Computed values

* PtRh2Mg (P4/mmm), substitutional Cd on the Mg site (Cd(Mg)), site fraction 1/8: vdW-DF2 (remark: doubtful: it includes the strain energy of another functional's geometry) substitutional energy 1.84 eV
* CrN2 (P6_3/mmc), substitutional W on the Cr site (W(Cr)), site fraction 1/18: DFT-PBEsol substitutional energy 0.73 eV